DFT results

compound & symmetry & case & method & remark & result \\
\hline
trigonal CuScTiBSe2 & P3m1, no. 156 & - & r2SCAN & - & calculated band gap 0.0 eV \\
Ru2Si & I4/mmm & spin-orbit: if heavy & r2SCAN & - & phonon-limited resistivity at 300 K along the best direction in r2SCAN, with any correction for spin-orbit coupling 21.96 μΩ cm; ratio of the highest to the lowest resistivity by direction in r2SCAN, with any correction for spin-orbit coupling 1.85; phonon-limited resistivity at 77 K by Ziman's formula in r2SCAN, with any correction for spin-orbit coupling 3.81 μΩ cm; rise of the phonon-limited resistivity with temperature at 300 K in r2SCAN, with any correction for spin-orbit coupling 0.366 % per K; Drude lifetime of the electrons at 300 K in r2SCAN, with any correction for spin-orbit coupling 4.9 fs; plasma energy in r2SCAN, with any correction for spin-orbit coupling 6.24 eV \\
orthorhombic Be2B2O5 & Cmc21, no. 36 & - & HSE06 & - & calculated band gap 9.5 eV \\
(011)-oriented monoclinic LiZn5Sn5VN12 surface & Pc, no. 7 & - & r2SCAN & may be polar & surface energy 1.6 J/m2 \\